Calculated properties

- wurtzite cadmium(II) selenide (P63mc, hexagonal): DFT-LDA lowest optical phonon frequency at Γ (imaginary shown as negative) 32.79 cm^-1
- rhombohedral CaAl2P2 (R-3m, rhombohedral): SevenNet-0 (machine-learned potential) lowest optical phonon frequency at Γ (imaginary shown as negative) 102.6 cm^-1